First-principles data

Within LDA on r2SCAN+rVV10 geometries, a free-standing ($\bar{1}$11) slab of monoclinic (P21/c) Hf$_{0.5}$Zr$_{0.5}$O$_{2}$ with 6 cation layers (Hf and Zr in alternate planes, bare, doped with 1 Mg for Hf and 1 O vacancy per 44 Å² cell, dopants in the outermost cation layer) (remark: the same calculation in r2SCAN+rVV10 missed its lab check) is found to have a Mg segregation energy relative to the central layer of the film, negative for favorable segregation of -1.781 eV per Mg.